Calculated properties

Q: What does r2SCAN+rVV10//rev-vdW-DF2 give for atomic C adsorbed on Ru/Si-terminated CsCl-type RuSi(110) (remark: the same calculation in rev-vdW-DF2 missed its lab check)?
A: The formation energy w.r.t. CH4(g) + H2(g) is 2.30 eV.